First-principles data

With B2GP-PLYP-D3(BJ)//ωB97X-D3(BJ), we obtain for the gas-phase ion-pair formation e⁻ + RhCp(CO)(PF3) → Rh(CO)(PF3)⁺ + Cp⁻ + e⁻ (remark: not checked against measurements) a thermochemical threshold Eth(0 K) of 10.07 eV.
Calculations on the gas-phase reaction AlCl2(NHEt) → AlCl2(NH2) + C2H4 with transition-state theory on ωB97M(2)//PBE0-D3(BJ) (remark: not checked against measurements) yield a log10 of the high-pressure-limit rate constant in s⁻¹ at 200 °C of -22.5, a log10 of the high-pressure-limit rate constant in s⁻¹ at 300 °C of -16.2 and a log10 of the high-pressure-limit rate constant in s⁻¹ at 400 °C of -11.7.
With DFT (r2SCAN), we obtain for Se on C's site in 3C-SiC in F-43m a no. of unpaired electrons for defect charge +2 of 0.0, a no. of unpaired electrons for defect charge +1 of 1 and a m_loc(Se), q = +1, PAW-sphere projection of 0.01 μB.
Calculations on the reaction Hf-O + H2 → Hf-H + H-O of one molecule with one Hf-O bond in amorphous HfO2 (at one 2 Å bond picked as typical, with the attacked Hf bonded to 5 O, and the leaving O to 4 Hf at angles of 102°, 108° and 123° to the bond) with rev-vdW-DF2 on r2SCAN+rVV10 geometries (remark: the same calculation in r2SCAN+rVV10 missed its lab check on reaction energies; a learned potential made the glass; other bonds change too; the search is unsure in glasses with a metal; the attacked bond doesn't fully break) yield a ΔEr with respect to the isolated gas molecule and the empty glass host (exothermic if < 0) of 1.65 eV.
With CCSD(T) with measured sublimation enthalpies, we obtain for the reaction Ru(CH2CHCHCH2)(PhEt)(g) + 8/7 chd(g) → Ru(s) + PhEt(g) + 38/21 C6H6(g) + 15/7 H2(g) (PhEt: ethylbenzene, chd: 1,3-cyclohexadiene) a ΔHr at 298 K of -1.36 eV.
Calculations on gaseous GaCl2(OMe) (name: dichloro(methoxo)gallium) with r2SCAN-D4//ωB97X-D3(BJ) (remark: not checked against measurements) yield a vertical ionization potential of 10.37 eV, an adiabatic ionization energy of 9.82 eV, a vertical EA of 0.23 eV, an electron affinity (adiabatic) of 1.62 eV and an anion vertical detachment energy of 3.12 eV.
With transition-state theory on r2SCAN+rVV10, we obtain for the reaction Mo(CO)6 → Mo(CO)5* + CO on Cl-passivated Si(100)-2×1 with each dimer atom bonded to one Cl (at a gas pressure of 10 Pa, in a 1.18 nm² simulation cell) (remark: not checked against measurements) an Ea for desorption of the gaseous product (Arrhenius, 250 °C) of 0.04 eV, a log₁₀ of the Arrhenius prefactor for desorption of the gaseous reaction product, in s⁻¹, at 250 °C of 13.4 and a log10 k in s⁻¹ for the product desorption step at 250 °C of 13.0.
With r2SCAN + spin-orbit coupling + Boltzmann transport with a constant mean free path, we obtain for tetragonal RhPb2 in I4/mcm (structure optimized with r2SCAN) (remark: the same calculation in r2SCAN missed its lab check; the mean Hall coefficient's sign depends on the scattering that is assumed) an ordinary low-field Hall coefficient RH for B ∥ a at 295 K (negative for electrons) of 1.68 ×10⁻¹⁰ m³/C, a RH (ordinary, B → 0, B ∥ c, T = 295 K, negative if electron-like) of -4.27 ×10⁻¹⁰ m³/C and a 295 K ordinary Hall coeff. (low field, avg. over directions, − for electrons, + for holes) of -0.303 ×10⁻¹⁰ m³/C.